Simulation summary

hydrogen interstitial defect in amorphous In-Ga-Zn oxide of metal composition In:Ga:Zn = 10:1:1, N = 177 atoms, sample 6 | HSE06 + transition-state theory with r²SCAN prefactors (remark: a learned potential made the glass; the activation energy is too high, to judge by measurements) | log10 of the defect's diffusivity in cm²/s (charge +1, at 100 °C): -16.8 | log10 of the defect's diffusivity in cm²/s (charge +1, at 200 °C): -13.5 | log10 of the defect's diffusivity in cm²/s (charge +1, at 300 °C): -11.5 | log10 of the defect's diffusivity in cm²/s (charge +1, at 400 °C): -10.0
hydrogen interstitial (H_i) in low-density amorphous InGaZnO₄, density 5.53 g/cc, N = 168 atoms, sample 5 | HISS + transition-state theory with r²SCAN prefactors (remark: a learned potential made the glass; the activation energy is too high, to judge by measurements) | log10 of the defect's diffusivity in cm²/s (at 100 °C, Fermi level at the conduction band minimum, with trapping at charge -1): -22.9 | log10 of the defect's diffusivity in cm²/s (at 200 °C, Fermi level at the conduction band minimum, with trapping at charge -1): -18.3 | log10 of the defect's diffusivity in cm²/s (at 300 °C, Fermi level at the conduction band minimum, with trapping at charge -1): -15.4
hydrogen interstitial defect in a-Ga-Zn-O, Ga/Zn = 5/1, N = 174 atoms, sample 2 | r²SCAN + transition-state theory (remark: a learned potential made the glass; the activation energy is too high, to judge by measurements) | log10 of the defect's diffusivity in cm²/s (at 100 °C, Fermi level at the conduction band minimum, with trapping at charge -1): -12.2 | log10 of the defect's diffusivity in cm²/s (at 200 °C, Fermi level at the conduction band minimum, with trapping at charge -1): -10.2 | log10 of the defect's diffusivity in cm²/s (at 300 °C, Fermi level at the conduction band minimum, with trapping at charge -1): -9.0 | log10 of the defect's diffusivity in cm²/s (at 400 °C, Fermi level at the conduction band minimum, with trapping at charge -1): -8.2
oxygen vacancy (V_O) in a-In₂O₃, N = 180 atoms, sample 3 | HSE06 (relaxed in HSE06) + transition-state theory with r²SCAN prefactors (remark: a learned potential made the glass; not checked against measurements) | log10 of the defect's diffusivity in cm²/s (charge +2, at 100 °C): -17.2
hydrogen interstitial defect in amorphous In-Hf-Zn oxide of metal composition In:Hf:Zn = 3:1:2, N = 145 atoms, sample 5 | HSE06 (relaxed in HSE06) + transition-state theory with r²SCAN prefactors (remark: a learned potential made the glass; the activation energy is too high, to judge by measurements on In-Ga-Zn oxides) | log10 of the defect's diffusivity in cm²/s (charge +1, at 100 °C): -18.3 | log10 of the defect's diffusivity in cm²/s (charge +1, at 200 °C): -14.8 | log10 of the defect's diffusivity in cm²/s (charge +1, at 300 °C): -12.6 | log10 of the defect's diffusivity in cm²/s (charge +1, at 400 °C): -11.0